Computed values

triclinic Tl₂SiSe₃ in P1̄ by r2SCAN+rVV10 → formation energy -0.55 eV/atom
scotlandite (lead sulfite) by r²SCAN → formation energy -1.40 eV/atom [measured: PbSO3 (phase not stated): formation enthalpy -669.9 kJ/mol (298 K)]
tetragonal ZnIn₂Te₂O₁₀ in P4₂/mnm by HSE06+D3 → formation energy -1.33 eV/atom
tetragonal lanthanum oxyiodide in P4/nmm by r2SCAN+rVV10 → formation energy -3.10 eV/atom
chalcopyrite silver aluminum selenide in I4̄2d by r2SCAN+rVV10 → formation energy -0.71 eV/atom
sulvanite Cu₃NbTe₄ by r2SCAN+D4 → formation energy -0.33 eV/atom
NbPSe in Immm by r²SCAN → formation energy -0.83 eV/atom
Ca2Ir2Si in C2/c by r²SCAN → formation energy -0.81 eV/atom